1. monoclinic Mo3S4TaTe4 [Pm], Bi dopant on a Te site (site 3 of 4), substituted fraction x = 1/8: rVV10 substitutional energy 1.00 eV